Simulation summary

Within r2SCAN on r2SCAN+rVV10 geometries, a C atom (in C14H17Ru; bonded to H and 2 C, and to 2 Ta of the surface) of reacted Ru(EtCp)2 (split into C14H17Ru (on Ta) and H (on Ta)) on bare Ta(110) (coverage 0.81 per nm²) (remark: other products may be lower) is found to have a ground-state partial charge on C from Bader analysis of -0.39 e, an atoms-in-molecules (AIM) charge on C with the core vacancy present and its charge counted of -1.32 e and a screening electrons gained by the adsorbate with the core hole (Bader count, which overstates charge transfer) of 0.82.

An interstitial Ni atom in rhombohedral bismuth triselenide was studied in DD-RSH-CAM (remark: this charge state isn't settled), where its Ni–Se nearest-neighbour bond length for charge +2 equals 2.67 Å.

Within DFT-HSE06, a Mo-on-Zn substitution in cubic ordered Mg0.25Zn0.75Se [P-43m] (chemically ordered alloy, elemental reservoirs (Δμ_i = 0 for all species)) (remark: a hybrid suits this metal reservoir poorly; not checked against measurements) is found to have a formation energy with the Fermi level at midgap of 2.91 eV, a q minimizing the formation energy E_f(q) at E_F = E_g/2 above the VBM of 1 e, a formation energy (charge +2, Fermi level at VBM) of 0.76 eV, a formation energy (charge +1, Fermi level at VBM) of 1.59 eV, a formation energy (charge 0, Fermi level at VBM) of 3.19 eV and a formation energy (charge -1, Fermi level at VBM) of 5.72 eV.

Within HSE06 on r2SCAN geometries, a Zn atom (bonded to 4 O; 3.64 Å from the defect) at an O vacancy holding one H (charge -1; as H on metal; the missing O was bonded to 2 In and 2 Zn; nearest metals Zn at 1.7 Å, In at 1.8 Å, Zn at 2.0 Å, In at 2.4 Å and In at 3.5 Å) in In-Ga-Zn oxide (amorphous, 2:1:3 metal atomic ratio) (remark: such values missed their lab check; a learned potential made the glass; it may ionize in a larger cell; metals trap two of the electrons, and in HSE06 such forms are almost never as stable as charge +1) is found to have a nuclear quadrupole coupling constant C_Q of ⁶⁷Zn of 15.4 MHz.

Within DFT-HSE06, an adatom of Ni on the S face on free-standing monolayer MoSSe (Janus 2H) is found to have a most positive stable charge state of 1 e and a q_min (stable charge states) of 0.00 e.

Within PBE0-D3(BJ)//ωB97X-D3(BJ), the gas-phase abstraction Ir(Me-amd)(CO)2 + CH3 → Ir(CH3NC(CH2)NCH3)(CO)2 + CH4 (Me-amd: N,N'-dimethylacetamidinate) (remark: the same calculation in ωB97M-V missed its lab check on activation energies) is found to have a 298 K activation enthalpy for the doublet channel measured from the separated-reactant asymptote of 23.8 kJ/mol.

One Ne atom in vitreous La2Si2O7 (solute at rest in its lowest-energy site in one amorphous cell, centred 2.6 Å from the nearest atom of the solute-free host, minimum solute–host separation r(Ne–O) = 2.61 Å) was studied in r2SCAN+rVV10 (remark: a learned potential made the glass; bonds of the glass change; counted from a lower form of the glass; a structure isn't fully relaxed), where its net charge on the Ne atom by Bader partitioning equals -0.04 e, its max. atomic displ. (host atoms) equals 1.54 Å and its strain energy of the glass network equals 0.04 eV.

Within HSE06 on r2SCAN geometries, the F-43m InSb host with silicon incorporated at 6.25% of the antimony lattice positions (9.0×10²⁰ cm⁻³) (periodically arranged neutral impurities, cell dimensions from r2SCAN+rVV10 for the undoped crystal, no spin-orbit interaction) (remark: not checked against measurements) is found to have a VBM shift upon doping, with host-core alignment of 0.101 eV, a VBM spectral weight of 99 %, a Si character of the VBM of 2.9 %, a dopant-induced CB edge shift (host-core reference) of 0.073 eV, a band-unfolding weight of the CBM state of 100 % and a CBM weight on Si of 2.7 %.

Within DFT (LDA), polar o-ZrO2 co-doped on the cation sublattice with Sc (12.5%) and W (6.25%) (fully relaxed (zero stress), one Zr26Sc4W2O64 SQS realization, single ferroelectric domain, Voigt axes 1 ∥ long lattice vector and 3 ∥ P counted from fluorite) (remark: not checked against measurements) is found to have a 33 component of the piezoelectric stress tensor e of -1.92 C/m2, a 31 component of the piezoelectric stress tensor e of -1.74 C/m2, a 32 component of the piezoelectric stress tensor e of -1.90 C/m2, a 15 component of the piezoelectric stress tensor e of -0.29 C/m2 and a 24 component of the piezoelectric stress tensor e of 0.73 C/m2.

Within DFT (LDA), antipolar orthorhombic (Pbca) ZrO2 with La on 6.25% of the cation sites and Ta on 6.25% of the cation sites (clamped to the polar phase's (001) plane at 0% biaxial strain, in its own lowest orientation, one quasi-random Zr28La2Ta2O64 cell) (remark: not checked against measurements) is found to have a shortest axis of the pseudocubic unit cell of 5.023 Å, a length of the middle pseudocubic axis of 5.052 Å and a longest cell edge in the pseudocubic setting of 5.230 Å.

the gas-phase dissociative ionization e⁻ + CoCp(CO)(py) → CoCp(CO) + pyridine⁺ + 2 e⁻ (py: pyridine) was studied in PBE0-D3(BJ)//ωB97X-D3(BJ) (remark: not checked against measurements; a ground state's spin is unsure), where its E_th (thermochemical, 0 K) equals 9.57 eV.

P trapped at a vacancy of Ti in TiAlN2 [I41/amd] (P next to 3 N, one Al atom moved from its own site to a site of Ti, including the vacancy's formation, P taken from PH3 with release of H2, removed Ti referred to the pure element) was studied in DFT-r2SCAN (remark: not checked against measurements), where its E_sol (no ZPE) equals 6.38 eV and its dissolution energy including zero-point vibrational energy equals 6.22 eV.